DFT results

zinc-blende ZnSe (F-43m) by the Wannier-Mott model (on r2SCAN's masses and permittivity) => computed Eb of the optical-gap exciton 0.03 eV
KNa2P (No. 225) by the Wannier-Mott model (on r2SCAN's masses and permittivity) => computed Eb of the optical-gap exciton 0.05 eV
KLi2P (No. 225) by the Wannier-Mott model (on r2SCAN's masses and permittivity) => computed Eb of the optical-gap exciton 0.08 eV
AlCs2GaH4 (No. 51) by the Wannier-Mott model (on r2SCAN's masses and permittivity) (remark: by the Wannier-Mott model) => computed Eb of the optical-gap exciton 0.11 eV
Mg2NaPS (No. 156) by the Wannier-Mott model (on r2SCAN's masses and permittivity) => computed Eb of the optical-gap exciton 0.11 eV
Ca2GeSiN4 (Pc) by the Wannier-Mott model (on r2SCAN's masses and permittivity) (remark: by the Wannier-Mott model) => computed Eb of the optical-gap exciton 0.19 eV
La2AlO3N (I4mm) by the Wannier-Mott model (on r2SCAN's masses and permittivity) => computed Eb of the optical-gap exciton 0.14 eV
AlLiS4Zn2 (No. 31) by the Wannier-Mott model (on r2SCAN's masses and permittivity) => computed Eb of the optical-gap exciton 0.12 eV
SSeZr (No. 156) by the Wannier-Mott model (on r2SCAN's masses and permittivity) (remark: by the Wannier-Mott model) => computed Eb of the optical-gap exciton 0.05 eV
KLiNaP (No. 216) by the Wannier-Mott model (on r2SCAN's masses and permittivity) => computed Eb of the optical-gap exciton 0.06 eV
Cl7CsNa2Pb2 (No. 123) by the Wannier-Mott model (on r2SCAN's masses and permittivity) (remark: by the Wannier-Mott model) => computed Eb of the optical-gap exciton 0.14 eV
N2SrZn2 (No. 164) by the Wannier-Mott model (on r2SCAN's masses and permittivity) (remark: by the Wannier-Mott model) => computed Eb of the optical-gap exciton 0.02 eV
Al3AsP2 (No. 36) by the Wannier-Mott model (on r2SCAN's masses and permittivity) => computed Eb of the optical-gap exciton 0.05 eV
Cl4K3Mg2P (No. 166) by the Wannier-Mott model (on r2SCAN's masses and permittivity) => computed Eb of the optical-gap exciton 0.27 eV
Na4P2Se6 (No. 64) by the Wannier-Mott model (on r2SCAN's masses and permittivity) (remark: by the Wannier-Mott model) => computed Eb of the optical-gap exciton 0.20 eV
Cu3Sb4Y3 (No. 220) by the Wannier-Mott model (on r2SCAN's masses and permittivity) => computed Eb of the optical-gap exciton 0.01 eV